formula  system  theory  remark  net Ir atom uptake per ALD cycle at 100 °C [atoms/nm²]
thermal ALD of Ir on Ir(111) from Ir(C2H4)2Cp, then CH3CH2I, then H2  doses: 10 Pa for 2 s then 100 Pa for 10 s then 100 Pa for 10 s, with 5 s purges  a mean-field microkinetic model on rev-vdW-DF2 (worse than guessing on published processes)  this model missed its lab check; the model has no sink for the precursor's carbon, so any that stays limits growth; no growth of Ir, with solid C favoured; that may be false, as this functional puts deposition too far uphill; not yet steady  0.012